Formula, Space group, System, Method, Remark, Result, experiment
ZrTi2Al5, I4/mmm, "Sn substituting for Al (next to 8 Al and 4 Zr), 1 in 25", r2SCAN, -, cell parameter a 4.019 angstrom; c-axis lattice parameter 16.64 angstrom; ⟨d⟩ from the doped site to its 12 NNs 2.964 angstrom; relative change in volume per atom 1.136 %, -
SiSb4Te7, P-3m1, "point defect P_Te (site 4 of 4), 1 in 28", r²SCAN+rVV10, -, cell parameter a 4.220 angstrom; c-axis lattice parameter 23.93 angstrom; ⟨d⟩ from the doped site to its 6 NNs 2.796 angstrom; relative change in volume per atom -1.944 %, -
Sc2NiGa, P4/mmm, -, r2SCAN, -, cell parameter a 3.235 angstrom; c-axis lattice parameter 6.546 angstrom; D_calc 5.292 g/cm3; mean nearest-neighbour distance 2.780 angstrom; minimum interatomic distance 2.745 angstrom, -
Mg-Zn compound Mg5Zn3, P63/mcm, "point defect Sn_Mg (8-fold site), 1 in 20", r2SCAN, -, cell parameter a 8.024 angstrom; c-axis lattice parameter 5.521 angstrom; ⟨d⟩ from the doped site to its 8 NNs 2.843 angstrom; relative change in volume per atom 0.572 %, -
Ti2TaNbC4 (titanium tantalum niobium carbide), I4/mmm, -, r2SCAN, -, cell parameter a 4.409 angstrom; c-axis lattice parameter 8.802 angstrom, -
BaTaRuAs2 (barium tantalum ruthenium arsenide), I-4m2, -, r2SCAN, -, cell parameter a 3.974 angstrom; c-axis lattice parameter 14.18 angstrom, -
Nb-W-Mo compound Nb3W2Mo3, P-1, -, r2SCAN, -, cell parameter a 3.199 angstrom; unit-cell parameter b 4.519 angstrom; c-axis lattice parameter 9.522 angstrom; D_calc 11.78 g/cm3; mean nearest-neighbour distance 2.734 angstrom; minimum interatomic distance 2.700 angstrom, -
Ag3CuCl4 (silver copper chloride), I-42m, "point defect Pb_Cu, 1 in 4", PBEsol, -, cell parameter a 5.432 angstrom; c-axis lattice parameter 12.69 angstrom; ⟨d⟩ from the doped site to its 4 NNs 2.849 angstrom, -
In4S3Se2Te, Cm, "point defect As_Se (site 1 of 2), 1 in 6", r²SCAN+D3(BJ), -, cell parameter a 6.942 angstrom; unit-cell parameter b 3.861 angstrom; c-axis lattice parameter 18.83 angstrom; ⟨d⟩ from the doped site to its 3 NNs 2.693 angstrom; relative change in volume per atom -1.804 %, -
rock salt MgSe, -, -, HSE06, -, cell parameter a 5.456 angstrom; D_calc 4.223 g/cm3; mean nearest-neighbour distance 2.728 angstrom; average distance from Se to its 6 nearest neighbors 2.728 angstrom, "a = 5.46 Å (rock salt, 300 K, X-ray diffraction), density 4.21 g/cm³ (rock salt)"
Ti2SiSb3, P-4m2, "point defect Cd_Sb (9-fold site), 1 in 12", r2SCAN, -, cell parameter a 3.804 angstrom; c-axis lattice parameter 8.261 angstrom; ⟨d⟩ from the doped site to its 9 NNs 3.104 angstrom; relative change in volume per atom 0.423 %, -
Fe10O11 (iron oxide), P-1, "point defect Co_Fe (site 3 of 5), 1 in 20", r2SCAN, not the ground state, cell parameter a 5.146 angstrom; unit-cell parameter b 6.657 angstrom; c-axis lattice parameter 6.724 angstrom; ⟨d⟩ from the doped site to its 6 NNs 2.147 angstrom; relative change in volume per atom -0.205 %, -
Ti-Pd compound TiPd2, I4/mmm, -, r2SCAN, -, cell parameter a 3.242 angstrom; c-axis lattice parameter 8.688 angstrom, "a = 3.24, c = 8.48 Å (MoSi2 type)"
Y-Ni-Bi compound YNiBi, I-4m2, under +2% of biaxial strain in the (001) plane, PBEsol, -, cell parameter a 4.609 angstrom; c-axis lattice parameter 6.333 angstrom, -
In3Al3P5Sb, Pm, "point defect Pb_In (next to 4 P), 1 in 6", r2SCAN, -, cell parameter a 5.806 angstrom; unit-cell parameter b 4.091 angstrom; c-axis lattice parameter 12.44 angstrom; ⟨d⟩ from the doped site to its 4 NNs 2.742 angstrom; relative change in volume per atom 1.821 %, -
La-Y-Sc compound LaY2Sc2, -, "(101)-cut slab, about 12 Å thick (on the ordered crystal's own axes)", PBEsol, -, cell parameter a 9.123 angstrom; unit-cell parameter b 9.783 angstrom; mean nearest-neighbour distance 3.175 angstrom; thickness d from the bottommost to the topmost atom 10.61 angstrom, -